| Formula | Case | Theory | Remark | Shortest Al-Sc distance (adsorbate Al, surface Sc) [angstrom] | Shortest C-Sc distance (adsorbate C, surface Sc) [angstrom] | Intramolecular Al–C bond length of the adsorbed species [angstrom] |
|---|---|---|---|---|---|---|
| Al(CH₃)₃(ads) on (Al,Sc)-terminated Al₃Sc(111) (Sc precoverage = 10.3 atoms/nm²) | in-plane cell area 1.16 nm² | rev-vdW-DF2 | the surface itself rearranges; the program warned about an electronic state | 2.76 | 2.31 | 2.15 |